Task: estimate the Stillinger-Weber (force field) result for monoclinic CdHgSSe3Zn2 in Cm, No. 8 (+1.5% biaxial strain in the (001) plane, other dimensions held) (remark: without LO-TO splitting).
Answer: highest Γ-point phonon frequency 408 1/cm

Task: estimate the HSE06 result for tetragonal AgAlZr6 in P4/mmm, No. 123 (remark: without LO-TO splitting).
Answer: highest Γ-point phonon frequency 252 1/cm

Task: estimate the PBEsol result for C15 Cr2Ti (-0.5% uniaxial strain along [111]) (remark: without LO-TO splitting).
Answer: highest Γ-point phonon frequency 426 1/cm

Q: What does HSE06 give for rhombohedral Cd3MgS4 in R3m, No. 160 (-4.5% biaxial strain in the (10-10) plane) (remark: without LO-TO splitting)?
A: The highest Γ-point phonon frequency is 387 1/cm.

Task: estimate the MACE-MPA-0 (machine-learned potential) result for tetragonal Ru3Ti4W in P4/mmm, No. 123 (remark: without LO-TO splitting).
Answer: highest Γ-point phonon frequency 329 1/cm

Q: What does r2SCAN give for hexagonal Cr3N in P-6m2, No. 187 (on the lattice of Co3N) (remark: without LO-TO splitting)?
A: The highest Γ-point phonon frequency is 640 1/cm.

Task: estimate the WC result for AgIn2PSe2 in I-4m2 (remark: without LO-TO splitting).
Answer: highest Γ-point phonon frequency 308 1/cm

Task: estimate the r2SCAN result for CaFe2O4-type In2O4Sr (remark: without LO-TO splitting).
Answer: highest Γ-point phonon frequency 604 1/cm

Task: estimate the PET-OMat-S (machine-learned potential) result for Mg2NiZn3 in R-3m (remark: without LO-TO splitting).
Answer: highest Γ-point phonon frequency 294 1/cm

Q: What does PBEsol give for monoclinic Al2AsIn2N3 in Pm, No. 6 (-3% biaxial strain in the (001) plane) (remark: without LO-TO splitting)?
A: The highest Γ-point phonon frequency is 676 1/cm.

Q: What does PET-OMat-S (machine-learned potential) give for tetragonal Al2CaGaPt in I4mm, No. 107 (remark: without LO-TO splitting)?
A: The highest Γ-point phonon frequency is 306 1/cm.

Q: What does PET-MAD-S 1.6 (machine-learned potential) give for cubic Br3SbSr3 in Pm-3m, No. 221 (remark: without LO-TO splitting)?
A: The highest Γ-point phonon frequency is 165 1/cm.